Calculated properties

AlSc₂YN₄ in I4̄m2, #119, (001) in-plane biaxial strain of +1.5%, no out-of-plane cell relaxation by DFT-PBEsol → hole mass (harmonic mean over directions) 0.381 m_e, energy relative to the unstrained cell 6.903 meV/atom, mean in-plane stress, positive in tension 6.394 GPa
Mg4ZnCdO6 in Pm, -1% biaxial strain in the (001) plane by DFT-PBEsol (remark: doubtful) → hole mass (harmonic mean over directions) 1.508 m_e
GeSb₂SeTe₃ in R3m, #160 by rev-vdW-DF2 (remark: doubtful: the gap is so narrow that the bands may be inverted) → hole mass (harmonic mean over directions) 0.099 m_e
TiHfI₈ in P2, #3 by DFT (r2SCAN) → hole mass (harmonic mean over directions) 0.588 m_e
1T-HfS2 in P-3m1 by rev-vdW-DF2 → hole mass (harmonic mean over directions) 0.716 m_e
Al₄P₃As in R3m, #160, shear strain of +3% between the [0001] and [112̄0] directions by PBE+D3(BJ) → hole mass (harmonic mean over directions) 0.346 m_e, energy relative to the unstrained cell 2.407 meV/atom, shear stress 1.230 GPa
Mg₂LaKO₄ in P4/mmm, #123, (001) biaxial strain, ε = -1.5% by DFT-PBEsol (remark: doubtful) → hole mass (harmonic mean over directions) 1.538 m_e
NbLiO₃ in C2/m, #12 by DFT-PBEsol → hole mass (harmonic mean over directions) 1.472 m_e